Computed values

With HSE06 + spin-orbit coupling, we obtain for electrons in Cu2ZnSnSe3S in Cm a Seebeck coefficient α for a doping density of 1e+18/cm³ at 300 K of -216 μV K⁻¹, a Seebeck coefficient α for a doping density of 1e+19/cm³ at 300 K of -77 μV K⁻¹ and a Seebeck coefficient α for a doping density of 1e+20/cm³ at 300 K of -48 μV K⁻¹. With HSE06 + spin-orbit coupling, we obtain for hole-type charge carriers in orthorhombic Ca2ZnSb2 in Cmc21 a Seebeck coefficient α for a doping density of 1e+18/cm³ at 300 K of 337 μV K⁻¹, a Seebeck coefficient α for a doping density of 1e+19/cm³ at 300 K of 161 μV K⁻¹ and a Seebeck coefficient α for a doping density of 1e+20/cm³ at 300 K of 66 μV K⁻¹. With r2SCAN + spin-orbit coupling, we obtain for conduction-band electrons in hexagonal TbCuPb in P63mc (remark: The undoped crystal's own electrons and holes change the coefficient by 10 μV/K or more up to 10²¹ per cm³ at 300 K, up to 10²¹ at 600 K and up to 10²¹ at 900 K, and the second set's often at heavier doping and lower temperature too. Those values hang on the overlap, and on giving electrons and holes the same relaxation time. r2SCAN can close a real gap. In the DFT code and without spin-orbit coupling, HSE06 gives these bands no gap) a Seebeck coefficient α for a doping density of 1e+18/cm³ at 300 K of -16 μV K⁻¹, a Seebeck coefficient α for a doping density of 1e+19/cm³ at 300 K of -16 μV K⁻¹, a Seebeck coefficient α for a doping density of 1e+20/cm³ at 300 K of -16 μV K⁻¹ and a Seebeck coefficient α for a doping density of 1e+21/cm³ at 300 K of -16 μV K⁻¹. Calculations on electrons in Mg4CdS5 in I-4m2 with HSE06 + spin-orbit coupling yield a Seebeck coefficient α for a doping density of 1e+18/cm³ at 300 K of -326 μV K⁻¹, a Seebeck coefficient α for a doping density of 1e+19/cm³ at 300 K of -146 μV K⁻¹ and a Seebeck coefficient α for a doping density of 1e+20/cm³ at 300 K of -38 μV K⁻¹. With r2SCAN + spin-orbit coupling, we obtain for hole-type charge carriers in tetragonal CaRu2P2 in I4/mmm (remark: The undoped crystal's own electrons and holes change the coefficient by 10 μV/K or more up to 10²¹ per cm³ at 300 K, up to 10²¹ at 600 K and up to 10²¹ at 900 K, and the second set's often at heavier doping and lower temperature too. Those values, of which some even have their sign reversed, hang on the overlap, and on giving electrons and holes the same relaxation time. r2SCAN can close a real gap. HSE06 gives these bands no gap) a Seebeck coefficient α for a doping density of 1e+18/cm³ at 300 K of -1 μV K⁻¹, a Seebeck coefficient α for a doping density of 1e+19/cm³ at 300 K of -1 μV K⁻¹, a Seebeck coefficient α for a doping density of 1e+20/cm³ at 300 K of -1 μV K⁻¹ and a Seebeck coefficient α for a doping density of 1e+21/cm³ at 300 K of -1 μV K⁻¹. Calculations on conduction-band electrons in gallium nitride with HSE06 + spin-orbit coupling yield a Seebeck coefficient α for a doping density of 1e+18/cm³ at 300 K of -291 μV K⁻¹, a Seebeck coefficient α for a doping density of 1e+19/cm³ at 300 K of -119 μV K⁻¹ and a Seebeck coefficient α for a doping density of 1e+20/cm³ at 300 K of -31 μV K⁻¹. Calculations on conduction-band electrons in tetragonal Sr5Sn3 in I4/mcm with r2SCAN + spin-orbit coupling (remark: The undoped crystal's own electrons and holes change the coefficient by 10 μV/K or more up to 10²⁰ per cm³ at 300 K, up to 10²⁰ at 600 K and up to 10²⁰ at 900 K, and the second set's often at heavier doping and lower temperature too. Those values hang on the overlap, and on giving electrons and holes the same relaxation time. r2SCAN can close a real gap. HSE06 gives these bands no gap) yield a Seebeck coefficient α for a doping density of 1e+18/cm³ at 300 K of -10 μV K⁻¹, a Seebeck coefficient α for a doping density of 1e+19/cm³ at 300 K of -13 μV K⁻¹, a Seebeck coefficient α for a doping density of 1e+20/cm³ at 300 K of -40 μV K⁻¹ and a Seebeck coefficient α for a doping density of 1e+21/cm³ at 300 K of -29 μV K⁻¹. With HSE06 + spin-orbit coupling, we obtain for holes in RbCdBr3 in Pnma a Seebeck coefficient α for a doping density of 1e+18/cm³ at 300 K of 679 μV K⁻¹, a Seebeck coefficient α for a doping density of 1e+19/cm³ at 300 K of 481 μV K⁻¹, a Seebeck coefficient α for a doping density of 1e+20/cm³ at 300 K of 289 μV K⁻¹ and a Seebeck coefficient α for a doping density of 1e+21/cm³ at 300 K of 117 μV K⁻¹. Calculations on electrons in Ba3TiSn2O9 in P-3m1 with HSE06 + spin-orbit coupling yield a Seebeck coefficient α for a doping density of 1e+18/cm³ at 300 K of -367 μV K⁻¹, a Seebeck coefficient α for a doping density of 1e+19/cm³ at 300 K of -180 μV K⁻¹, a Seebeck coefficient α for a doping density of 1e+20/cm³ at 300 K of -54 μV K⁻¹ and a Seebeck coefficient α for a doping density of 1e+21/cm³ at 300 K of -59 μV K⁻¹. With HSE06 + spin-orbit coupling, we obtain for hole-type charge carriers in orthorhombic BaSnS3 in Pnma a Seebeck coefficient α for a doping density of 1e+18/cm³ at 300 K of 612 μV K⁻¹, a Seebeck coefficient α for a doping density of 1e+19/cm³ at 300 K of 415 μV K⁻¹, a Seebeck coefficient α for a doping density of 1e+20/cm³ at 300 K of 221 μV K⁻¹ and a Seebeck coefficient α for a doping density of 1e+21/cm³ at 300 K of 51 μV K⁻¹. Calculations on conduction-band electrons in monoclinic Y4N2Se2S in C2/m with r2SCAN + spin-orbit coupling yield a Seebeck coefficient α for a doping density of 1e+18/cm³ at 300 K of -588 μV K⁻¹, a Seebeck coefficient α for a doping density of 1e+19/cm³ at 300 K of -390 μV K⁻¹, a Seebeck coefficient α for a doping density of 1e+20/cm³ at 300 K of -196 μV K⁻¹ and a Seebeck coefficient α for a doping density of 1e+21/cm³ at 300 K of -32 μV K⁻¹. With HSE06 + spin-orbit coupling, we obtain for conduction-band electrons in monoclinic AgAlP2Se6 in C2 a Seebeck coefficient α for a doping density of 1e+18/cm³ at 300 K of -326 μV K⁻¹, a Seebeck coefficient α for a doping density of 1e+19/cm³ at 300 K of -148 μV K⁻¹, a Seebeck coefficient α for a doping density of 1e+20/cm³ at 300 K of -43 μV K⁻¹ and a Seebeck coefficient α for a doping density of 1e+21/cm³ at 300 K of -60 μV K⁻¹. Calculations on holes in YCl3 in C2/m with r2SCAN + spin-orbit coupling yield a Seebeck coefficient α for a doping density of 1e+18/cm³ at 300 K of 618 μV K⁻¹, a Seebeck coefficient α for a doping density of 1e+19/cm³ at 300 K of 421 μV K⁻¹, a Seebeck coefficient α for a doping density of 1e+20/cm³ at 300 K of 230 μV K⁻¹ and a Seebeck coefficient α for a doping density of 1e+21/cm³ at 300 K of 84 μV K⁻¹. Calculations on conduction-band electrons in orthorhombic C8H4N4O2Pb in C2221 with r2SCAN + spin-orbit coupling (remark: The electrons are so heavy that they may hop rather than move in bands, which the calculation assumes) yield a Seebeck coefficient α for a doping density of 1e+18/cm³ at 300 K of -717 μV K⁻¹, a Seebeck coefficient α for a doping density of 1e+19/cm³ at 300 K of -519 μV K⁻¹, a Seebeck coefficient α for a doping density of 1e+20/cm³ at 300 K of -320 μV K⁻¹ and a Seebeck coefficient α for a doping density of 1e+21/cm³ at 300 K of -120 μV K⁻¹. With HSE06 + spin-orbit coupling, we obtain for electrons in KZnPO4 in Pna21 a Seebeck coefficient α for a doping density of 1e+18/cm³ at 300 K of -402 μV K⁻¹, a Seebeck coefficient α for a doping density of 1e+19/cm³ at 300 K of -212 μV K⁻¹ and a Seebeck coefficient α for a doping density of 1e+20/cm³ at 300 K of -68 μV K⁻¹. Calculations on conduction-band electrons in triclinic CaAgP3O9 in P-1 with HSE06 + spin-orbit coupling yield a Seebeck coefficient α for a doping density of 1e+18/cm³ at 300 K of -428 μV K⁻¹, a Seebeck coefficient α for a doping density of 1e+19/cm³ at 300 K of -235 μV K⁻¹ and a Seebeck coefficient α for a doping density of 1e+20/cm³ at 300 K of -81 μV K⁻¹. With HSE06 + spin-orbit coupling, we obtain for electrons in NaLi2BP2O8 in P-1 a Seebeck coefficient α for a doping density of 1e+18/cm³ at 300 K of -422 μV K⁻¹, a Seebeck coefficient α for a doping density of 1e+19/cm³ at 300 K of -230 μV K⁻¹ and a Seebeck coefficient α for a doping density of 1e+20/cm³ at 300 K of -77 μV K⁻¹. With HSE06 + spin-orbit coupling, we obtain for conduction-band electrons in rhombohedral lead zirconate in R-3c a Seebeck coefficient α for a doping density of 1e+18/cm³ at 300 K of -495 μV K⁻¹, a Seebeck coefficient α for a doping density of 1e+19/cm³ at 300 K of -300 μV K⁻¹, a Seebeck coefficient α for a doping density of 1e+20/cm³ at 300 K of -127 μV K⁻¹ and a Seebeck coefficient α for a doping density of 1e+21/cm³ at 300 K of -50 μV K⁻¹. With HSE06 + spin-orbit coupling, we obtain for conduction-band electrons in trigonal CaBe2P2 in P-3m1 a Seebeck coefficient α for a doping density of 1e+18/cm³ at 300 K of -604 μV K⁻¹, a Seebeck coefficient α for a doping density of 1e+19/cm³ at 300 K of -406 μV K⁻¹, a Seebeck coefficient α for a doping density of 1e+20/cm³ at 300 K of -212 μV K⁻¹ and a Seebeck coefficient α for a doping density of 1e+21/cm³ at 300 K of -55 μV K⁻¹. With r2SCAN + spin-orbit coupling, we obtain for hole-type charge carriers in tetragonal AgAlGeO4 in I-4 a Seebeck coefficient α for a doping density of 1e+18/cm³ at 300 K of 776 μV K⁻¹, a Seebeck coefficient α for a doping density of 1e+19/cm³ at 300 K of 578 μV K⁻¹, a Seebeck coefficient α for a doping density of 1e+20/cm³ at 300 K of 380 μV K⁻¹ and a Seebeck coefficient α for a doping density of 1e+21/cm³ at 300 K of 191 μV K⁻¹. With HSE06 + spin-orbit coupling, we obtain for holes in CdZnO2 in Pna21 a Seebeck coefficient α for a doping density of 1e+18/cm³ at 300 K of 624 μV K⁻¹, a Seebeck coefficient α for a doping density of 1e+19/cm³ at 300 K of 426 μV K⁻¹, a Seebeck coefficient α for a doping density of 1e+20/cm³ at 300 K of 236 μV K⁻¹ and a Seebeck coefficient α for a doping density of 1e+21/cm³ at 300 K of 93 μV K⁻¹. With HSE06 + spin-orbit coupling, we obtain for hole-type charge carriers in orthorhombic Mg2GaPN4 in Pmn21 a Seebeck coefficient α for a doping density of 1e+18/cm³ at 300 K of 664 μV K⁻¹, a Seebeck coefficient α for a doping density of 1e+19/cm³ at 300 K of 466 μV K⁻¹, a Seebeck coefficient α for a doping density of 1e+20/cm³ at 300 K of 271 μV K⁻¹ and a Seebeck coefficient α for a doping density of 1e+21/cm³ at 300 K of 91 μV K⁻¹. With HSE06 + spin-orbit coupling, we obtain for hole-type charge carriers in perovskite rubidium calcium hydride a Seebeck coefficient α for a doping density of 1e+18/cm³ at 300 K of 774 μV K⁻¹, a Seebeck coefficient α for a doping density of 1e+19/cm³ at 300 K of 576 μV K⁻¹, a Seebeck coefficient α for a doping density of 1e+20/cm³ at 300 K of 379 μV K⁻¹ and a Seebeck coefficient α for a doping density of 1e+21/cm³ at 300 K of 193 μV K⁻¹. Calculations on conduction-band electrons in rhombohedral MgPt(BO3)2 in R-3 with r2SCAN + spin-orbit coupling yield a Seebeck coefficient α for a doping density of 1e+18/cm³ at 300 K of -785 μV K⁻¹, a Seebeck coefficient α for a doping density of 1e+19/cm³ at 300 K of -587 μV K⁻¹, a Seebeck coefficient α for a doping density of 1e+20/cm³ at 300 K of -389 μV K⁻¹ and a Seebeck coefficient α for a doping density of 1e+21/cm³ at 300 K of -195 μV K⁻¹.